DFT results

When Mo3NiB3 [Cmcm] is calculated with PBE, the lattice parameter along the a axis is 3.189 Å, the lattice constant b is 8.441 Å and the lattice constant c is 10.77 Å.
We ran LDA on WZn4O7 [F-43m, No. 216] (under biaxial strain of -1% in the (111) plane) and found that its lattice parameter along the a axis is 8.376 Å, its theoretical density is 6.302 g cm⁻³, its average nearest-neighbor distance is 1.887 Å, its shortest center-to-vertex distance in the O coordination polyhedron is 1.856 Å, its longest O–X distance (X = first-shell neighbor) is 1.918 Å and its out-of-plane strain normal to (111) is 1.076 %.